Computed values

We ran r2SCAN meta-GGA on MoF₆ (molybdenum fluoride) in Im-3m, no. 229 (external pressure of 6 GPa) (remark: doubtful) and found that its electron effective mass m* is 4.71 m_e.
When Li₂Ba₂AsBi in P-6m2, no. 187 is calculated with mBJ, the electron effective mass m* is 0.44 m_e.
When cubic Ba2BiTaO6 in Fm-3m (at 5 GPa) is calculated with revTPSS, the electron effective mass m* is 0.74 m_e.
When ferroelectric LiTaO₃ in R3c, no. 161 (under +3.38% shear between [0001] and [11-20]) is calculated with HSE06 hybrid DFT, the electron effective mass m* is 0.84 m_e.
When BaNa₂GeSSe₃ in P1, no. 1 is calculated with DFT (PBEsol) (remark: doubtful: it relaxed to a cell whose proportions differ from the given one's by over 8%), the electron effective mass m* is 0.46 m_e.
We ran r2SCAN+rVV10 on CI2Se4 in Pna21 (at 6 GPa) and found that its electron effective mass m* is 0.35 m_e.
When C₁₆H₈N₂ in P-1, no. 2 (external pressure of 3 GPa) is calculated with EV93, the electron effective mass m* is 1.87 m_e.
We ran LAK on KBaGeO₃F in P-6m2, no. 187 and found that its electron effective mass m* is 0.54 m_e.
We ran PBEsol+U on MgCd₃Se₂Te₂ in Cmm2, no. 35 and found that its electron effective mass m* is 0.08 m_e.
When BeCd₃S₄ (beryllium cadmium sulfide) in I-42m, no. 121 is calculated with GLLB-SC, the electron effective mass m* is 0.22 m_e.
When Be₃N₂ (beryllium nitride) in P6₃/mmc, no. 194 ((0001) plane strained biaxially by +3%, remaining dimensions unchanged) is calculated with optB88-vdW, the electron effective mass m* is 0.36 m_e.
We ran DFT-LDA on Zn2SnGeO6 in R3 and found that its electron effective mass m* is 0.20 m_e.